First-principles data

[r2SCAN] CuSi [Immm, orthorhombic], Ga in dilute solid solution: heat of solution of Ga = -0.17 eV, heat of solution of Ga at saturation = -0.02 eV, change of volume by one atom of Ga = 2.3 Å³, excess of the heat at saturation over that from the element = 0.16 eV
[r2SCAN] FeIr₂ [Immm, orthorhombic], Ga in dilute solid solution: heat of solution of Ga = -0.73 eV, heat of solution of Ga at saturation = 0.25 eV, change of volume by one atom of Ga = 0.1 Å³
[r2SCAN] B20 CoSi [P2₁3, cubic], Ga in dilute solid solution: heat of solution of Ga = -0.15 eV, heat of solution of Ga at saturation = 0.23 eV, change of volume by one atom of Ga = 3.0 Å³
[r2SCAN] MoRu3 [P-6m2], dilute Ga solute: heat of solution of Ga = -0.69 eV, heat of solution of Ga at saturation = 0.15 eV, change of volume by one atom of Ga = -1.3 Å³
[r2SCAN] AlC₃Ti₄ [P6₃/mmc, hexagonal], Ga in dilute solid solution: heat of solution of Ga = -0.60 eV, heat of solution of Ga at saturation = 0.05 eV, change of volume by one atom of Ga = -1.0 Å³
[r2SCAN] Co6Si2B [P-62m], dilute Ga solute: heat of solution of Ga = -0.12 eV, heat of solution of Ga at saturation = 0.26 eV, change of volume by one atom of Ga = 3.3 Å³